compound; symmetry; case; functional; remark; result; experimental value
GeSi2O6; C2, no. 5; neutral O vacancy (site 1 of 3), supercell size: 36 atoms; DFT-PBEsol; -; "mean outward relaxation of the nearest neighbours around the defect -0.279 angstrom; maximum change in position of a host atom 0.428 angstrom"; -
SiC; I-4m2, no. 119; In-for-Si substitution, -1.2% biaxial strain in the (001) plane, 1/16 doping; DFT (LDA); doubtful: it includes the strain energy of another functional's geometry; substitution energy E_sub 4.3 eV; -
TiW2SnS8; C2/m, no. 12; -; r²SCAN+rVV10; doubtful: it includes the strain energy of another functional's geometry; formation enthalpy -0.8 eV/atom; -
Mg4P2Se; P4/mmm, no. 123; Sb-for-Se substitution, 1/4 substitution; SevenNet-l3i5 (machine-learned potential); -; substitution energy E_sub 2.2 eV; -
TiGaSb; Fdd2, no. 43; (100)-oriented surface, film thickness 3.9 Å; DFT-PBEsol; -; density of states N(E) averaged over approximately E_F ± 0.2 eV 0.661 states/eV per atom; -
YScGaAl3N6; C2, no. 5; -; PET-MAD-S 1.6 (machine-learned potential); -; "Hill-averaged shear modulus G_H 151.3 GPa; Young's modulus E in the Hill approximation 368.6 GPa; maximum phonon frequency at Γ (simulation cell) 755.8 cm⁻¹; ΔH_mix relative to ScGa2Al3N6 (C2/m) and Y2ScAl3N6 (C2/m) 17.36 meV/atom"; -
GeSi11; Pmm2; neutral Si vacancy (site 6 of 7), 24-atom cell; HSEsol; -; calculated energy of the lowest unoccupied state relative to the highest occupied state 0.000 eV; -
inverse Heusler Fe2NiSi; -; (110)-oriented surface, film thickness 3.9 Å; DFT-PBEsol; -; workfunction 4.9 eV; -
MoAlB MAB phase; Cmcm; (001) surface, 7.7 Å film; MS2; doubtful: it includes the strain energy of another functional's geometry; surface energy 3.1 J m⁻²; -
monoclinic ZrO2; -; (001)-oriented surface, film thickness 5.3 Å; hybrid DFT (HSE06); doubtful: a label or description may not fit the structure that was computed; CBM depth below vacuum 2.6 eV; ZrO2 (phase not stated): electron affinity 2.5 eV
SiHfO4; P4/nbm; (100) surface, 7.5 Å film; DFT (r2SCAN); -; ionization potential 7.9 eV; -
chalcopyrite CuAlTe2; -; (110)-oriented surface, film thickness 4.2 Å; DFT-PBEsol; -; surface energy 0.4 J m⁻²; -
GaSc2AlO6; R3, no. 146; -; SevenNet-0 (machine-learned potential); -; "C44 77.04 GPa; maximum phonon frequency at Γ (simulation cell) 655.9 cm⁻¹; ΔH_mix relative to GaAl3O6 (R3) and GaSc3O6 (R3) 16.94 meV/atom; polycrystalline Poisson's ratio ν (Hill average) 0.305; polycrystalline longitudinal elastic wave velocity v_l 7.989 km s⁻¹; polycrystalline transverse sound velocity 4.232 km s⁻¹"; -
Mg2CdZn2Te5; Imm2, no. 44; (010)-oriented surface, film thickness 8.9 Å; DFT-PBEsol; -; surface energy 0.3 J m⁻²; -
Ba3SrO4; Pm-3m, no. 221; neutral O vacancy (next to 6 Ba), supercell size: 32 atoms; DFT-PBE; doubtful: the moment doesn't fit the electron count, so bands are partly filled on this k-mesh; "cell spin magnetic moment 1.704 μ_B; largest on-site spin moment 0.032 μ_B"; -
Nb2WRuN3; Imm2, no. 44; -; PET-MAD-S 1.6 (machine-learned potential); -; lowest zone-center optical phonon frequency (negative if imaginary) -71.66 cm⁻¹; -
zinc-blende MgSe; F-43m; In substituting for Mg, 1 in 27; PET-OMat-S (machine-learned potential); -; substitution energy E_sub 1.9 eV; -
Al3PAs2; I-4m2, no. 119; neutral Al on the As site, supercell size: 30 atoms; DFT-PBEsol; -; calculated energy of the lowest unoccupied state relative to the highest occupied state 0.000 eV; -
lonsdaleite (C); P63/mmc; (10-10) surface, 8.7 Å film, hydrogen-capped; r²SCAN+D4; doubtful: it includes the strain energy of another functional's geometry; E_surf with the bulk solid and H2 molecules as reference states -0.506 J m⁻²; -
wurtzite CdSe; P63mc; (10-10) surface, 14.9 Å film; DFT-PBEsol; -; ionization potential 5.7 eV; CdSe (P63mc): ionisation energy 6.65 eV
Mg2In4SbAs; Cc, no. 9; -; WC; -; volume 25 Å3/atom; -
CdZnCl4; C2/m, no. 12; 2D form, 2-layer slab; HSE06@PBE; -; CBM depth below vacuum 3.6 eV; -
PtPb; P6_3/mmc, no. 194; (10-10)-oriented surface, film thickness 7.5 Å; DFT-PBEsol; -; workfunction 4.0 eV; -
CuCrO2; C2/m, no. 12; neutral Cr on the Cu site, relative to the pure elements, supercell of 32 atoms; LAK; doubtful: it includes the strain energy of another functional's geometry; formation enthalpy 0.2 eV; -